CsNaCuP (space group P21/m), Se substituting for P, 1 in 8 by r2SCAN+rVV10 (remark: doubtful) => energy of substitution -0.45 eV
AgCuIn2Se4 (space group I-42m), Sb substitutional on Se, substitution level 1/16 by PBEsol+D3(BJ) (remark: doubtful: it includes the strain energy of another functional's geometry) => energy of substitution 1.35 eV
chalcopyrite silver indium sulfide (space group I-42d), Pb substitutional on In, substitution level 1/8 by r2SCAN+rVV10 => energy of substitution 1.62 eV
Cu2BiO4 (space group C2/c), Se substitutional on Bi, substitution level 1/4 by PBEsol (remark: doubtful: it relaxed to a cell whose proportions differ from the given one's by over 8%) => energy of substitution 2.65 eV
Mg2PdO4 (space group Imma), Ca substitutional on Mg (6-fold site), substitution level 1/16 by AM05 (remark: doubtful: it includes the strain energy of another functional's geometry) => energy of substitution 0.27 eV
CoPtGe4 (space group R-3m), Ni substitutional on Pt, substitution level 1/4 by HSE06 (remark: doubtful: it includes the strain energy of another functional's geometry) => energy of substitution 0.70 eV
SrPtPd2As (space group C2/m), Y substitutional on Sr, substitution level 1/6 by PET-OMat-S (machine-learned potential) => energy of substitution -0.70 eV
V2Ru3Zn (space group P4/mmm), Au substitutional on Ru (next to 6 Ru and 8 V), substitution level 1/12 by HSE06 => energy of substitution 1.73 eV
Cd3HgSe2Te2 (space group Cmm2), Sb substitutional on Te, substitution level 1/8 by MACE-MPA-0 (machine-learned potential) => energy of substitution 1.06 eV
Nb3Ir (space group Pm-3n), Zn substituting for Ir, 1 in 8 by HSE06 => energy of substitution 2.44 eV
Ba2NbIrO6 (space group Fm-3m), La substitutional on Ba, substitution level 1/6 by PBEsol => energy of substitution 0.37 eV
MgCd2ZnTe4 (space group Pmm2), Na substitutional on Mg, substitution level 1/4 by BEEF-vdW (remark: doubtful: it includes the strain energy of another functional's geometry) => energy of substitution 1.15 eV
WRuNi2 (space group I-4m2), Au substitutional on Ru, substitution level 1/8 by PBEsol => energy of substitution 0.40 eV
InAsS (space group P21/m), Si substitutional on In, substitution level 1/8 by HSE06 (remark: doubtful: it includes the strain energy of another functional's geometry) => energy of substitution 1.51 eV
stannite Cu2ZnGeS4 (space group I-42m), Fe substituting for Cu, 1 in 10 by LDA (remark: doubtful: it includes the strain energy of another functional's geometry) => energy of substitution 1.00 eV
LaYAgZn (space group P4mm), Sr substitutional on Y, substitution level 1/8 by PET-OMat-S (machine-learned potential) => energy of substitution 0.49 eV
CrSnO2 (space group P63/mmc), Bi substituting for Sn, 1 in 8 by HSE06 (remark: doubtful: it includes the strain energy of another functional's geometry) => energy of substitution 0.67 eV
VMo2CrN4 (space group P3m1), Ti substitutional on vanadium, substitution level 1/4 by PET-OMat-S (machine-learned potential) => energy of substitution -0.71 eV
Ni5Ge3 (space group P63/mcm), Al substitutional on Ge, substitution level 1/12 by PET-MAD-S 1.6 (machine-learned potential) => energy of substitution -0.68 eV
MgCd5ZnTe7 (space group R3m), S substitutional on Te (site 5 of 7), substitution level 1/21 by mBEEF (remark: doubtful: it includes the strain energy of another functional's geometry) => energy of substitution -0.44 eV
MgZr2As2 (space group P4/mbm), Sc substitutional on Zr, substitution level 1/12 by PBEsol => energy of substitution -0.39 eV
Cd2Zn2S3Te (space group P3m1), Bi substitutional on Te (next to 1 Cd and 3 Zn), substitution level 1/6 by PBEsol => energy of substitution 1.67 eV
Ca3Ag2Al9 (space group C2/m), Ge substitutional on Al (8-fold site), substitution level 1/18 by PBEsol => energy of substitution 0.10 eV
chalcopyrite CuGaSe2 (space group I-42d), Nb substituting for Ga, 1 in 10 by r2SCAN => energy of substitution 0.91 eV